DFT results

When the reaction Ni(iPr-amd)* → Ni(CH3CH(CH3)NC(CH2)NCH(CH3)CH3)* + H* on Si-terminated NiSi2(111) (iPr-amd: N,N'-diisopropylacetamidinate) is calculated with harmonic transition-state theory on optB88-vdW//rev-vdW-DF2 (remark: the same calculation in rev-vdW-DF2 missed its lab check on barriers; the barrier may be too low, as DFT didn't follow the whole path), the log10 of the forward rate constant in s⁻¹ (200 °C) is -1.2, the log10 of the forward rate constant in s⁻¹ (300 °C) is 1.2, the log10 of the forward rate constant in s⁻¹ (400 °C) is 2.9 and the log10 of the backward rate constant in s⁻¹ (300 °C, per site at unit coverages) is 6.9.
We ran transition-state theory on optB88-vdW//r²SCAN+rVV10 on the reaction AlMe2(OiPr) → AlMe(OiPr)* + Me* (AlMe2(OiPr) = isopropoxodimethylaluminium) at a full inhibitor layer of aniline (bound by aniline → C6H6N* + ½ H2; 1.9 per nm²) on clean Ru(0001) (1.57 nm² slab cell, gas phase at 10 Pa) (remark: not checked against measurements; the product can fall back, so it assumes a further step that takes 1 s; with estimated vibrations) and found that its log10 of the net rate per site in s⁻¹, ignoring competing reactions (150 °C) is -6.8, its log10 of the net rate per site in s⁻¹, ignoring competing reactions (250 °C) is -5.5 and its log10 of the net rate per site in s⁻¹, ignoring competing reactions (350 °C) is -5.1.
We ran PBEsol (partly with r²SCAN force constants) + T-matrix and Boltzmann transport on the point defect Ge_Al in cubic AlAs (q = +1, defect density 1×10²⁰ cm⁻³, without phonon-carrier scattering) (remark: the same calculation in r2SCAN missed its lab check on dopants that give free carriers; the defect's scattering is probably a little low) and found that its mean phonon-defect scattering rate from the force-constant change alone (0.5 THz) is 0.0015 ns⁻¹, its mean phonon-defect scattering rate from the force-constant change alone (1 THz) is 0.039 ns⁻¹, its mean phonon-defect scattering rate from the force-constant change alone (1.5 THz) is 0.29 ns⁻¹, its mean phonon-defect scattering rate from the force-constant change alone (2 THz) is 2.9 ns⁻¹, its mean phonon-defect scattering rate from the force-constant change alone (3 THz) is 16 ns⁻¹ and its mean phonon-defect scattering rate from the force-constant change alone (4 THz) is 15 ns⁻¹.
We ran r²SCAN-D4//PBE0-D3(BJ) on the gas-phase reaction GaEt3(NMe3) → GaEt3 + NMe3 (remark: this method missed its lab check) and found that its bond dissociation enthalpy at 298 K is 81.3 kJ/mol.